At the r2SCAN level, CaMgPt2Al2 [P-3m1] shows a free-carrier plasma energy without interband screening of 5.91 eV, a smallest principal Drude plasma energy ħω_p of 4.36 eV, an energy of the lowest plasmon mode of 2.79 eV, an energy width of the transparent range above the plasmon of 0.00 eV, a plasmonic FOM (−Re ε/Im ε) at 633 nm of 0.47 and a fraction of incident sunlight absorbed by an opaque specimen of 33 %. At the r2SCAN level, tetragonal Ti2SiP3 [P-4m2] shows a mean atomic volume of 14.3 Å^3/atom.